Relaxed structures from a DFT study of Zn on Al's site near the interface of amorphous Al2O3 on amorphous InGaZnO4

They can include metastable forms and reference structures, such as a clean host or a free molecule. Learned potentials proposed many of the starting structures, and made any amorphous part.

A periodic cell (Al51Ga20In20O158Zn21, charge +1, net moment 2 μB), relaxed in r2SCAN:
270
Lattice="11 0 0 0 11 0 0 0 25.6374" pbc="T T T"
O 7.587 9.476 0.2
O 0.278 9.892 0.176
Ga 8.31 3.729 0.298
In 2.543 3.945 0.502
Zn 6.994 0.245 0.75
Zn 3.533 0.537 0.698
O 5.71 7.171 0.707
In 9.421 9.078 1.034
Ga 5.671 5.27 1.098
O 8.97 5.315 1.062
In 3.553 7.5 1.122
O 1.365 7.71 1.131
O 5.78 3.202 1.172
In 10.942 6.118 1.159
O 3.817 5.379 1.324
O 3.036 2.189 1.65
O 9.082 2.647 1.59
Zn 10.988 2.878 1.575
O 3.331 9.792 1.595
O 0.373 0.947 1.673
Zn 1.445 9.654 1.817
O 0.93 4.452 2.153
O 5.817 0.292 2.373
O 8.752 10.623 2.405
O 9.621 7.536 2.511
Ga 5.778 2.126 2.593
O 6.377 5.513 2.88
Zn 8.43 5.81 2.924
Ga 10.334 0.308 3.046
O 4.265 7.68 3.119
Ga 2.813 2.028 3.451
Zn 8.858 2.876 3.497
O 0.366 9.731 3.466
In 4.239 9.869 3.511
O 1.025 6.706 3.691
O 7.144 2.134 3.836
O 4.567 2.697 3.905
Zn 4.942 4.705 3.983
Ga 1.3 4.866 3.971
Ga 10.709 7.976 3.955
In 7.343 10.927 4.118
O 2.876 0.361 4.165
O 9.38 4.567 4.207
Zn 2.833 7.119 4.308
In 6.02 7.314 4.296
O 10.091 1.471 4.449
O 1.591 3.012 4.358
O 6.005 9.377 4.462
O 3.172 5.191 4.591
O 7.919 6.881 4.995
Zn 1.553 10.191 5.032
O 2.922 8.842 5.143
O 8.745 10.072 5.441
Ga 5.678 2.43 5.513
O 6.141 4.254 5.57
Zn 0.125 2.953 5.672
O 10.633 8.137 5.76
O 6.524 0.883 5.918
O 0.826 4.931 5.915
In 8.357 4.987 5.944
O 5.03 6.83 6.138
In 9.74 0.566 6.447
In 2.765 4.111 6.441
O 4.11 2.383 6.613
In 8.63 8.252 6.556
Zn 0.284 6.571 6.749
O 0.802 10.78 6.736
O 9.681 2.677 6.988
In 3.857 8.316 6.951
Zn 2.705 0.948 7.104
O 1.477 2.559 7.201
Zn 5.684 5.394 7.313
O 4.112 10.418 7.337
O 9.394 6.323 7.391
O 1.717 7.719 7.63
In 6.326 10.832 7.662
O 7.427 4.464 7.766
O 7.016 8.828 7.78
Ga 0.785 9.334 7.914
O 8.417 0.436 8.116
O 4.027 4.559 8.094
In 8.072 2.558 8.494
O 6.063 1.891 8.632
Ga 4.395 2.71 8.558
O 10.098 9.09 8.676
In 0.217 3.099 8.805
Zn 8.51 5.558 9.012
O 3.295 1.197 9.133
O 4.179 8.336 9.074
O 5.946 6.132 9.198
Ga 3.846 10.242 9.251
O 1.925 9.801 9.371
O 10.891 1.201 9.628
O 9.386 3.847 9.628
Zn 2.231 7.658 9.591
In 6.317 8.185 9.65
O 5.673 10.406 9.829
O 1.693 3.959 9.99
In 9.333 10.914 9.968
Zn 1.601 0.562 10.12
Ga 4.632 5.286 10.175
O 8.309 7.085 10.242
Ga 9.973 7.945 10.19
O 4.542 3.419 10.38
O 0.49 6.983 10.415
Zn 6.097 1.286 10.544
O 8.047 1.51 10.581
O 3.188 6.412 10.728
Ga 2.871 3.034 11.144
O 9.737 9.398 11.371
In 1.234 5.399 11.589
O 2.168 1.456 11.701
In 9.182 2.853 11.676
O 3.431 9.363 11.778
O 5.439 5.899 11.905
Zn 7.538 6.276 11.949
Ga 4.252 7.509 11.922
O 5.939 8.456 11.972
O 5.248 1.215 12.243
O 10.931 3.769 12.166
O 8.155 4.548 12.421
Zn 5.07 10.313 12.361
O 2.854 4.266 12.512
O 10.141 1.156 12.814
Ga 0.965 1.337 13.066
Ga 9.818 8.938 13.17
O 8.349 7.702 13.265
Ga 2.322 9.135 13.261
Zn 4.397 4.918 13.353
O 0.589 8.29 13.419
O 3.291 7.351 13.462
Ga 5.962 2.048 13.672
O 0.677 5.617 13.71
O 7.813 2.219 13.834
Ga 6.743 8.428 13.777
O 1.578 10.792 13.844
Al 0.003 4.036 13.911
O 5.886 3.865 13.976
Al 7.78 4.071 14.074
O 6.315 10.186 14.057
O 1.019 2.663 14.33
Al 0.705 7.031 14.678
O 9.514 9.899 14.693
In 9.32 1.019 14.793
O 9.497 3.948 14.869
O 3.202 9.275 15.028
O 7.485 5.55 15.101
O 5.758 7.593 15.206
O 5.328 1.444 15.345
O 4.136 5.705 15.302
Al 3.707 7.539 15.271
Al 2.026 10.483 15.555
O 10.291 7.25 15.688
Al 6.222 10.933 15.653
Al 5.82 5.687 15.808
O 2.039 6.832 15.77
O 3.065 3.434 15.851
Al 8.733 6.468 16.005
Al 1.399 2.552 16.094
Al 2.493 5.093 16.1
O 7.844 0.328 16.235
Al 9.869 8.99 16.24
O 2.276 1.035 16.257
O 0.608 9.658 16.281
O 10.544 1.884 16.392
Al 4.599 2.759 16.363
O 0.703 4.292 16.429
O 8.191 8.162 16.361
Al 9.854 3.582 16.675
O 5.74 4.086 16.719
O 5.616 9.757 16.806
Al 6.525 8.176 16.933
O 8.089 2.844 17.215
O 8.959 5.201 17.286
O 4.058 7.714 17.258
O 6.569 6.348 17.41
Al 7.257 4.353 17.575
O 2.83 10.242 17.676
Al 7.931 1.182 17.773
Al 4.262 9.352 17.845
O 4.34 1.948 17.892
O 2.571 5.276 17.877
Al 1.098 9.625 17.97
Al 2.703 1.082 18.102
O 1.545 2.511 18.088
O 10.079 9.157 18.207
Al 2.844 6.934 18.295
O 10.287 3.424 18.505
Al 1.169 4.288 18.515
O 1.536 8.052 18.553
O 6.524 0.557 18.661
Al 10.918 1.749 18.706
O 6.775 8.445 18.741
O 9.346 0.801 18.761
O 0.874 0.138 18.85
Zn 10.773 7.436 18.976
O 0.099 5.591 19.229
Al 7.069 6.704 19.175
O 7.377 4.726 19.302
Al 9.41 4.847 19.253
Al 5.147 1.547 19.441
O 8.833 6.636 19.634
O 4.593 9.367 19.641
Al 9.508 10.226 19.569
Al 6.426 9.962 19.787
O 3.374 0.934 19.858
O 3.533 6.777 19.906
O 1.972 4.154 20.235
O 0.459 1.849 20.493
O 5.914 2.821 20.495
O 5.926 6.371 20.454
O 8.043 10.145 20.503
Al 1.002 0.131 20.714
O 9.688 7.251 20.691
Al 6.038 4.612 20.846
Al 4.855 7.773 20.767
O 5.589 0.363 20.867
Al 2.831 5.529 20.926
O 2.205 9.765 20.887
Al 3.854 10.577 20.919
O 9.582 4.428 20.967
O 10.537 10.151 20.989
Al 1.365 2.997 21.415
O 6.196 8.795 21.469
Al 10.793 5.672 21.559
O 1.423 6.571 21.578
O 4.231 4.64 21.678
Al 6.525 1.637 21.854
Al 1.888 8.304 21.885
O 3.654 8.053 22.105
Al 7.607 9.597 22.137
O 8.183 2.253 22.264
O 7.087 4.795 22.343
Al 8.707 4.046 22.421
O 0.997 0.36 22.53
O 2.689 2.389 22.481
O 0.583 4.103 22.532
Al 10.595 10.176 22.839
O 3.893 10.884 22.759
Al 4.082 3.385 22.937
O 6.961 0.059 23.027
O 9.768 5.894 23.035
O 9.07 9.048 22.991
O 5.557 2.406 23.142
O 0.763 8.779 23.22
Al 2.469 0.803 23.296
O 4.997 6.324 23.75
Al 9.267 7.404 23.742
Al 4.186 7.816 23.745
Al 6.572 5.714 23.772
Al 5.347 10.764 23.797
Al 8.665 1.644 23.877
O 9.982 0.484 24.137
O 9.319 3.493 24.126
Al 0.111 3.978 24.221
O 7.569 7.136 24.198
O 5.36 9.061 24.294
O 4.016 3.458 24.7
O 2.797 7.999 24.759
O 2.151 0.518 24.956
Al 5.672 2.609 25.038
Al 1.019 8.347 25.013
O 6.715 4.566 25.133
O 5.185 0.779 25.249
O 7.489 1.93 25.188
O 0.561 2.582 25.248
O 0.989 5.16 25.174
O 10.263 7.63 25.196
Al 6.58 8.19 25.252
Al 0.433 0.739 25.45

A periodic cell (Al51Ga20In20O158Zn21, charge +1, net moment 2 μB), relaxed in r2SCAN:
270
Lattice="11 0 0 0 11 0 0 0 25.6374" pbc="T T T"
O 7.608 9.476 0.191
O 0.286 9.889 0.234
Ga 8.307 3.726 0.332
In 2.586 3.949 0.531
Zn 3.542 0.522 0.688
O 5.739 7.171 0.672
Zn 7.002 0.231 0.761
Ga 5.709 5.284 1.092
O 8.984 5.314 1.073
In 3.591 7.513 1.1
O 1.398 7.699 1.12
In 9.428 9.065 1.052
O 5.856 3.212 1.181
In 10.964 6.123 1.168
O 3.856 5.385 1.332
O 9.098 2.643 1.616
O 3.344 9.797 1.611
O 0.409 0.927 1.746
O 3.08 2.182 1.651
Zn 0.01 2.855 1.666
Zn 1.463 9.614 1.858
O 0.951 4.451 2.175
O 5.836 0.295 2.382
O 8.767 10.607 2.432
O 9.639 7.526 2.526
Ga 5.797 2.128 2.6
O 6.4 5.522 2.883
Zn 8.45 5.804 2.935
Ga 10.348 0.28 3.093
O 4.298 7.681 3.107
Ga 2.832 2.02 3.454
Zn 8.866 2.87 3.521
O 0.382 9.708 3.5
In 4.263 9.869 3.519
O 1.04 6.707 3.697
O 7.15 2.136 3.86
O 4.582 2.706 3.904
Zn 4.957 4.713 3.978
Ga 1.315 4.867 3.984
Ga 10.716 7.961 3.982
In 7.361 10.928 4.142
O 2.905 0.362 4.187
O 9.396 4.563 4.219
Zn 2.857 7.119 4.285
In 6.045 7.316 4.307
O 1.609 3.005 4.36
O 10.096 1.466 4.479
O 6.026 9.376 4.471
O 3.186 5.192 4.594
O 7.941 6.886 5.018
Zn 1.581 10.183 5.044
O 2.947 8.832 5.139
Ga 5.689 2.432 5.518
O 8.768 10.076 5.465
O 6.152 4.259 5.578
Zn 0.135 2.938 5.668
O 10.643 8.122 5.785
O 6.526 0.883 5.932
O 0.832 4.923 5.918
In 8.383 4.992 5.96
O 5.043 6.821 6.14
In 2.774 4.103 6.436
In 9.754 0.567 6.488
O 4.118 2.386 6.612
In 8.649 8.26 6.589
O 0.815 10.774 6.736
Zn 0.294 6.554 6.77
O 9.684 2.694 7.004
In 3.864 8.301 6.956
Zn 2.723 0.938 7.085
O 1.485 2.553 7.196
Zn 5.692 5.383 7.308
O 4.121 10.399 7.336
O 9.405 6.315 7.418
O 1.728 7.707 7.628
In 6.32 10.834 7.675
O 7.43 4.468 7.772
O 7.014 8.829 7.784
Ga 0.783 9.319 7.903
O 8.405 0.444 8.134
O 4.027 4.559 8.096
In 8.062 2.566 8.512
O 6.05 1.905 8.644
Ga 4.377 2.707 8.573
O 10.086 9.086 8.644
In 0.205 3.112 8.779
Zn 8.497 5.564 9.033
O 3.296 1.178 9.103
O 4.185 8.325 9.08
O 5.939 6.125 9.184
Ga 3.842 10.224 9.254
O 1.918 9.788 9.363
O 10.882 1.2 9.569
O 9.392 3.867 9.644
Zn 2.208 7.643 9.593
In 6.315 8.184 9.649
O 5.671 10.407 9.835
O 1.643 3.986 9.995
In 9.315 10.956 9.999
Zn 1.6 0.579 10.052
Ga 4.6 5.294 10.152
O 8.282 7.102 10.243
Ga 9.95 7.959 10.166
O 4.484 3.432 10.396
O 0.45 6.975 10.391
Zn 6.082 1.292 10.553
O 8.025 1.559 10.572
O 3.162 6.405 10.723
Ga 2.815 3.079 11.175
O 9.7 9.409 11.341
O 2.138 1.465 11.646
In 1.129 5.383 11.597
In 9.184 2.89 11.68
O 3.426 9.352 11.744
O 5.422 5.91 11.883
Ga 4.242 7.509 11.897
Zn 7.52 6.32 11.972
O 5.931 8.466 11.986
O 5.173 1.216 12.222
O 10.982 3.65 12.266
Zn 5.053 10.313 12.348
O 8.15 4.582 12.392
O 2.76 4.283 12.568
O 10.06 1.087 12.723
Ga 0.884 1.31 12.954
Ga 9.79 9.022 13.155
Ga 2.307 9.127 13.22
Zn 4.341 4.956 13.33
O 8.336 7.759 13.287
O 3.283 7.349 13.442
O 0.555 8.341 13.373
Ga 5.871 2.066 13.644
O 0.432 5.68 13.615
O 7.719 2.22 13.722
Ga 6.714 8.462 13.794
O 1.587 10.799 13.753
O 5.827 3.888 13.958
Al 7.727 4.071 14.021
Al 0.057 4.013 14.057
O 6.29 10.218 14.071
O 0.896 2.455 14.36
Al 0.622 7.063 14.613
In 9.271 1.162 14.733
O 9.475 10.029 14.653
O 9.42 3.743 14.834
O 7.449 5.604 14.98
O 3.151 9.274 15.017
O 5.699 7.609 15.209
O 5.297 1.472 15.343
O 4.096 5.71 15.331
Al 3.645 7.537 15.264
Al 1.98 10.515 15.465
O 10.239 7.373 15.637
O 1.974 6.819 15.669
Al 6.21 10.975 15.664
Al 5.803 5.694 15.764
O 3.055 3.449 15.88
Al 8.675 6.577 15.882
O 0.669 4.319 15.966
Al 1.421 2.541 16.066
Al 2.414 5.109 16.053
O 7.833 0.462 16.225
Al 9.811 9.112 16.188
O 0.558 9.754 16.219
O 2.285 1.015 16.268
O 8.124 8.264 16.259
Al 4.605 2.783 16.379
O 10.604 2.022 16.666
Al 9.889 3.742 16.659
O 5.787 4.09 16.698
O 5.561 9.774 16.786
Al 6.495 8.206 16.894
O 8.945 5.277 17.085
O 8.194 2.947 17.314
O 3.927 7.688 17.295
O 6.583 6.362 17.364
Al 7.308 4.445 17.54
O 2.795 10.21 17.733
Al 7.917 1.285 17.787
Al 4.227 9.323 17.838
O 4.337 1.964 17.908
O 2.325 5.317 17.869
Al 1.039 9.666 17.905
Al 2.713 1.045 18.099
O 1.629 2.566 18.066
O 9.953 9.405 18.127
Al 2.661 6.973 18.347
O 1.262 8.002 18.354
O 6.523 0.582 18.637
Al 10.928 1.833 18.564
O 10.562 3.953 18.554
O 6.762 8.488 18.68
O 0.847 0.204 18.773
O 9.315 1.032 18.839
Al 1.372 4.153 18.761
Zn 10.434 7.671 18.984
Al 7.136 6.772 19.114
O 7.433 4.704 19.312
Al 9.285 4.968 19.449
O 8.878 6.711 19.391
Al 5.147 1.538 19.456
O 4.59 9.354 19.624
Al 9.485 10.433 19.554
Al 6.42 9.97 19.758
O 3.357 0.921 19.868
O 3.383 6.799 19.962
O 0.427 6.235 20.23
O 5.893 6.365 20.317
O 0.498 1.936 20.372
O 1.968 4.192 20.425
O 5.96 2.806 20.488
O 8.034 10.196 20.468
Al 1.026 0.184 20.636
Al 4.855 7.785 20.729
Al 6.089 4.616 20.815
O 0.237 7.617 20.844
O 5.583 0.347 20.856
O 2.153 9.774 20.854
Al 3.817 10.52 20.93
O 9.712 4.446 21.045
O 10.508 10.302 20.964
Al 2.934 5.539 21.13
O 6.253 8.76 21.406
Al 1.365 2.884 21.523
O 4.359 4.599 21.675
Al 6.562 1.627 21.842
Al 1.793 8.197 21.81
Al 0.123 5.546 21.901
O 3.674 8.202 22.039
Al 7.624 9.606 22.098
O 8.22 2.264 22.279
O 7.149 4.835 22.309
O 1.821 6.328 22.261
Al 8.756 4.054 22.447
O 1.013 0.52 22.45
O 2.77 2.394 22.511
O 0.56 3.916 22.682
Al 10.633 10.239 22.799
O 3.909 10.894 22.759
O 9.104 9.057 22.918
O 6.985 0.061 23.005
Al 4.159 3.376 22.958
O 9.825 5.953 23.029
O 5.617 2.391 23.155
O 0.808 8.887 23.234
Al 2.492 0.795 23.296
Al 6.594 5.742 23.743
O 5.03 6.387 23.654
Al 9.307 7.452 23.733
Al 4.174 7.865 23.677
Al 5.368 10.783 23.786
Al 8.683 1.632 23.89
O 10.019 0.483 24.135
O 9.318 3.5 24.177
O 7.607 7.153 24.176
O 5.387 9.079 24.262
Al 0.106 3.871 24.361
O 4.067 3.466 24.719
O 2.84 8.048 24.77
O 2.147 0.484 24.948
Al 1.055 8.386 25.001
Al 5.712 2.604 25.051
O 6.728 4.583 25.108
O 7.513 1.91 25.205
O 0.991 5.105 25.218
O 10.294 7.653 25.193
Al 6.597 8.2 25.216
O 5.201 0.78 25.252
O 0.565 2.517 25.357
Al 0.451 0.703 25.514

A periodic cell (Al51Ga20In20O158Zn21, charge +1, net moment 2 μB), relaxed in HSE06:
270
Lattice="11 0 0 0 11 0 0 0 25.6374" pbc="T T T"
O 7.579 9.455 0.204
O 0.245 9.883 0.219
Ga 8.295 3.721 0.295
In 2.572 3.94 0.495
O 5.679 7.181 0.634
Zn 6.903 0.209 0.674
Zn 3.512 0.531 0.654
O 8.975 5.304 1.048
Ga 5.673 5.293 1.066
In 10.945 6.104 1.134
In 3.553 7.504 1.078
O 1.368 7.691 1.107
In 9.397 9.054 1.057
O 5.806 3.203 1.16
O 3.822 5.386 1.277
O 3.027 2.189 1.626
O 9.076 2.663 1.602
Zn 10.989 2.855 1.611
O 3.321 9.791 1.569
O 0.369 0.922 1.709
Zn 1.444 9.636 1.823
O 0.919 4.452 2.164
O 5.789 0.274 2.318
O 9.649 7.504 2.505
O 8.784 10.549 2.47
Ga 5.793 2.095 2.562
O 6.37 5.553 2.841
Zn 8.429 5.778 2.911
Ga 10.351 0.27 3.08
O 4.275 7.691 3.073
Ga 2.83 2.009 3.433
Zn 8.849 2.844 3.516
O 0.392 9.702 3.482
In 4.249 9.869 3.461
O 1.067 6.697 3.692
O 7.155 2.042 3.799
O 4.587 2.653 3.874
Ga 10.742 7.947 3.938
Zn 4.991 4.665 3.974
Ga 1.349 4.857 3.96
O 2.878 0.332 4.115
In 7.363 10.902 4.128
O 9.299 4.544 4.242
Zn 2.878 7.101 4.288
In 6.001 7.324 4.277
O 1.619 2.996 4.351
O 6.009 9.381 4.4
O 10.104 1.442 4.471
O 3.208 5.164 4.563
O 7.879 6.896 4.988
Zn 1.586 10.165 5.04
O 2.957 8.824 5.129
Ga 5.694 2.407 5.502
O 6.17 4.206 5.512
O 8.735 10.073 5.491
Zn 0.14 2.957 5.684
O 10.613 8.109 5.727
O 6.566 0.881 5.933
O 0.861 4.92 5.89
In 8.25 5.006 5.939
O 5.037 6.847 6.112
In 2.79 4.06 6.394
In 9.76 0.542 6.474
In 8.633 8.226 6.535
O 4.137 2.344 6.59
Zn 0.276 6.557 6.724
O 0.805 10.743 6.732
In 3.87 8.318 6.933
O 9.739 2.604 7.027
Zn 2.749 0.956 7.125
O 1.501 2.549 7.2
O 4.151 10.413 7.301
Zn 5.644 5.411 7.362
O 9.38 6.325 7.356
O 1.717 7.724 7.627
In 6.38 10.831 7.667
O 7.434 4.443 7.768
O 7.063 8.827 7.792
O 4.007 4.518 8.013
Ga 0.818 9.338 7.953
O 8.448 0.434 8.148
In 8.097 2.569 8.492
Ga 4.431 2.736 8.558
O 6.095 1.901 8.651
O 10.15 9.106 8.726
In 0.253 3.05 8.823
Zn 8.541 5.546 9
O 4.209 8.344 9.024
O 3.353 1.193 9.127
Ga 3.898 10.241 9.198
O 5.952 6.137 9.257
O 1.99 9.807 9.365
O 10.971 1.147 9.615
O 9.429 3.815 9.619
Zn 2.27 7.63 9.582
In 6.315 8.163 9.634
O 5.718 10.39 9.781
O 1.679 3.963 9.998
In 9.387 10.928 9.985
Zn 1.685 0.548 10.16
O 8.346 7.081 10.244
Ga 9.997 7.95 10.224
Ga 4.722 5.322 10.333
O 4.536 3.465 10.37
O 0.515 6.991 10.449
Zn 6.155 1.247 10.546
O 8.104 1.503 10.593
O 3.243 6.45 10.757
Ga 2.873 3.078 11.158
O 9.736 9.414 11.386
In 1.25 5.403 11.618
O 2.184 1.49 11.724
In 9.196 2.874 11.69
O 3.419 9.38 11.837
O 5.465 5.951 12.006
Zn 7.561 6.289 11.973
Ga 4.256 7.539 11.977
O 5.928 8.498 11.971
O 5.296 1.223 12.241
O 10.938 3.781 12.181
O 8.145 4.536 12.42
Zn 5.035 10.339 12.419
O 2.842 4.29 12.514
O 10.15 1.189 12.85
Ga 0.976 1.351 13.085
Ga 9.806 8.969 13.195
O 8.333 7.747 13.266
Ga 2.302 9.134 13.304
Zn 4.376 4.918 13.399
O 3.27 7.369 13.498
O 0.565 8.304 13.454
Ga 5.963 2.056 13.692
O 0.648 5.632 13.731
Ga 6.721 8.447 13.78
O 7.81 2.225 13.853
Al 0.001 4.039 13.919
O 1.579 10.806 13.868
O 5.88 3.86 14.009
Al 7.766 4.078 14.076
O 6.297 10.199 14.079
O 0.982 2.652 14.37
Al 0.673 7.037 14.711
O 9.498 9.953 14.7
In 9.317 1.07 14.823
O 9.496 3.929 14.873
O 7.468 5.585 15.059
O 3.168 9.274 15.066
O 5.733 7.61 15.21
O 4.133 5.715 15.326
Al 3.683 7.544 15.297
O 5.321 1.454 15.361
Al 1.995 10.479 15.586
O 10.242 7.283 15.688
Al 6.215 10.95 15.669
Al 5.823 5.687 15.812
O 2.019 6.817 15.79
O 3.073 3.428 15.859
Al 8.676 6.513 16.011
Al 1.404 2.564 16.109
Al 2.514 5.094 16.098
O 7.833 0.363 16.249
Al 9.832 9.023 16.238
O 2.244 1.029 16.293
O 8.151 8.216 16.343
O 0.57 9.664 16.283
Al 4.604 2.763 16.39
O 0.739 4.294 16.442
O 10.542 1.936 16.511
Al 9.845 3.658 16.683
O 5.743 4.095 16.75
O 5.566 9.776 16.791
Al 6.485 8.199 16.915
O 8.092 2.87 17.236
O 8.913 5.209 17.225
O 4.014 7.72 17.28
O 6.582 6.366 17.394
Al 7.265 4.378 17.594
O 2.771 10.204 17.703
Al 7.894 1.222 17.782
Al 4.234 9.358 17.844
O 4.306 1.941 17.909
O 2.655 5.266 17.881
Al 1.02 9.605 17.983
Al 2.667 1.051 18.121
O 1.551 2.53 18.111
O 10.04 9.258 18.212
Al 2.774 6.95 18.293
Al 1.288 4.274 18.473
O 1.373 7.971 18.496
Al 10.895 1.795 18.642
O 10.25 3.559 18.55
O 6.494 0.566 18.654
O 6.709 8.496 18.704
O 0.837 0.169 18.816
O 9.305 0.906 18.79
O 0.066 5.531 18.877
Al 7.126 6.791 19.146
Zn 10.578 7.498 19.113
O 7.412 4.708 19.337
Al 9.314 5.028 19.313
Al 5.12 1.532 19.452
O 8.841 6.782 19.472
O 4.555 9.372 19.637
Al 9.473 10.329 19.554
Al 6.389 9.977 19.774
O 3.344 0.917 19.868
O 3.434 6.804 19.936
O 1.895 4.22 20.273
O 0.433 1.881 20.444
O 5.897 6.379 20.36
O 5.945 2.808 20.466
O 8.013 10.167 20.473
Al 0.965 0.158 20.679
Al 4.833 7.786 20.744
Al 6.106 4.618 20.793
O 2.119 9.767 20.85
O 5.566 0.359 20.869
Al 2.952 5.46 20.948
Al 3.788 10.529 20.922
O 9.712 4.623 21.002
O 10.482 10.207 20.978
O 0.257 7.315 21.063
Al 1.327 2.98 21.416
O 6.198 8.79 21.437
O 4.325 4.567 21.63
Al 6.556 1.652 21.81
Al 1.756 8.25 21.815
Al 10.996 5.628 21.877
O 3.614 8.193 22.044
O 1.77 6.284 22.058
Al 7.596 9.607 22.102
O 8.214 2.303 22.236
O 7.13 4.83 22.309
Al 8.767 4.11 22.412
O 0.96 0.421 22.489
O 2.682 2.406 22.463
O 0.519 3.976 22.621
O 3.859 10.916 22.74
Al 10.589 10.197 22.821
Al 4.112 3.343 22.906
O 9.062 9.029 22.934
O 6.988 0.084 22.997
O 5.58 2.376 23.122
O 9.761 5.907 23.116
Al 2.431 0.81 23.274
O 0.774 8.845 23.257
O 5.004 6.405 23.618
Al 6.556 5.74 23.728
Al 4.156 7.884 23.669
Al 5.34 10.816 23.727
Al 8.651 1.648 23.849
Al 9.255 7.435 23.767
O 9.961 0.474 24.128
O 9.3 3.49 24.151
O 7.558 7.152 24.18
O 5.358 9.113 24.242
Al 0.086 3.876 24.307
O 4.03 3.455 24.668
O 2.808 8.018 24.754
O 2.111 0.494 24.93
Al 5.685 2.621 25.02
Al 1.024 8.38 25.012
O 6.689 4.59 25.103
O 5.174 0.789 25.211
O 7.482 1.933 25.17
O 0.981 5.085 25.194
O 10.257 7.649 25.208
Al 6.551 8.21 25.197
O 0.53 2.516 25.307
Al 0.407 0.701 25.477
